First-principles data

| formula | case | functional | result |
|---|---|---|---|
| transition state of the gas-phase reaction Hf(MeCp)2(CH3)2 + SiF(OH)(OSiH3)2 → Hf(OSiF(OSiH3)2)(MeCp)2(CH3) + CH4 | singlet path; second reactant: a molecular model of a silanol beside a fluoride; surface modeled: silica | ωB97X-D3(BJ) | Hf-C distance (breaking bond) 2.49 Å; Mayer bond index of the breaking Hf···C bond 0.77; H-O distance (breaking bond) 1.04 Å; Mayer bond index of the breaking H···O bond 0.60; interatomic distance R(Hf-O) of the incipient bond 2.35 Å; Hf–O Mayer bond order (forming bond) 0.33 |
| gas-phase protolysis Hf(N(CH3)2)3Cp + CH3OH → Hf(N(CH3)2)3(CH3O) + CpH | - | ωB97X-D3(BJ) | reacting Hf-C bond length in reactant 1 2.51 Å; Mayer bond order (MBO) of the reactive Hf–C bond in the first reactant 1.60; first reactant's Hirshfeld charge on hafnium 0.63 e; length of the hydrogen–oxygen bond that reacts in the second reactant 0.96 Å; Mayer bond order of the second reactant's reacting hydrogen–oxygen bond 0.98 |